{"compound": "Li₂Ba₂ThS₅", "space_group": "C2/m, #12", "method": "hybrid DFT (HSE06)", "formation energy from the elements [eV atom⁻¹]": -2.05}
{"compound": "In₂GeSTe₂", "space_group": "P3m1, #156", "method": "DFT-PBEsol", "formation energy from the elements [eV atom⁻¹]": -0.24}
{"compound": "NaLi₂LaP₂", "space_group": "P3̄m1, #164", "method": "DFT (r2SCAN)", "formation energy from the elements [eV atom⁻¹]": -1.09}
{"compound": "RuH (ruthenium monohydride)", "space_group": "Fm3̄m, #225", "method": "DFT-PBEsol", "formation energy from the elements [eV atom⁻¹]": 0.04}
{"compound": "MgHfO₃ (magnesium hafnate)", "space_group": "R3̄, #148", "method": "SCAN", "formation energy from the elements [eV atom⁻¹]": -3.54}
{"compound": "Nb₄W₂Mo₃", "space_group": "P3̄m1, #164", "method": "DFT (r2SCAN)", "formation energy from the elements [eV atom⁻¹]": -0.09}
{"compound": "Mo₂O₂Br₃Cl₅", "space_group": "P1, #1", "method": "TM", "remark": "doubtful: it includes the strain energy of another functional's geometry", "formation energy from the elements [eV atom⁻¹]": -1.11}
{"compound": "Ba2GaAsP", "space_group": "Pmmn", "method": "WC", "remark": "doubtful: it includes the strain energy of another functional's geometry", "formation energy from the elements [eV atom⁻¹]": -0.87}
{"compound": "BaAgZn₂", "space_group": "R3̄m, #166", "method": "DFT-PBEsol", "formation energy from the elements [eV atom⁻¹]": -0.18}
{"compound": "Sr₂NF (strontium nitride fluoride)", "space_group": "Fd3̄m, #227", "method": "DFT (r2SCAN)", "formation energy from the elements [eV atom⁻¹]": -2.07}
{"compound": "MgCd3SeTe3", "space_group": "P3m1", "method": "SevenNet-0 (machine-learned potential)", "formation energy from the elements [eV atom⁻¹]": -0.62}
{"compound": "LaPd4Sn2", "space_group": "P42/mnm", "method": "MACE-MPA-0 (machine-learned potential)", "formation energy from the elements [eV atom⁻¹]": -0.67}
{"compound": "Bi₂Sb₂STe₅", "space_group": "Cm, #8", "method": "DFT (LDA)", "formation energy from the elements [eV atom⁻¹]": -0.19}
{"compound": "NbPd₈", "space_group": "I4/mmm, #139", "method": "TM", "remark": "doubtful: it includes the strain energy of another functional's geometry", "formation energy from the elements [eV atom⁻¹]": -0.29}
{"compound": "RaSr₂F₆", "space_group": "I4/mmm, #139", "method": "DFT (r2SCAN)", "formation energy from the elements [eV atom⁻¹]": -4.16}
{"compound": "Ti2Te3Se3", "space_group": "Pm", "method": "r²SCAN+D3(BJ)", "formation energy from the elements [eV atom⁻¹]": -0.77}
{"compound": "Rb₃TcO₄", "space_group": "I4̄2m, #121", "method": "MACE-MPA-0 (machine-learned potential)", "formation energy from the elements [eV atom⁻¹]": -1.64}
{"compound": "BaSrIrO₄", "space_group": "Cmcm, #63", "method": "SevenNet-l3i5 (machine-learned potential)", "formation energy from the elements [eV atom⁻¹]": -1.88}
{"compound": "Nb₅W₄Mo", "space_group": "P4/mmm, #123", "method": "PET-OMAD-S (machine-learned potential)", "formation energy from the elements [eV atom⁻¹]": -0.04}
{"compound": "Sc₂NiAl₄Ge₂", "space_group": "I4/mmm, #139", "method": "DFT-PBEsol", "formation energy from the elements [eV atom⁻¹]": -0.62}
{"compound": "WCr₄", "space_group": "I4/m, #87", "method": "hybrid DFT (HSE06)", "remark": "doubtful: it includes the strain energy of another functional's geometry", "formation energy from the elements [eV atom⁻¹]": 0.88}
{"compound": "Zr3Ir2PdAl3", "space_group": "P-62m", "method": "optB88-vdW", "remark": "doubtful: it includes the strain energy of another functional's geometry", "formation energy from the elements [eV atom⁻¹]": -0.91}
{"compound": "NaMg₂InSe₄", "space_group": "Ama2, #40", "method": "DFT (r2SCAN)", "formation energy from the elements [eV atom⁻¹]": -1.20}
{"compound": "KBaSb", "space_group": "F-43m", "method": "PET-MAD-S 1.6 (machine-learned potential)", "formation energy from the elements [eV atom⁻¹]": -1.01}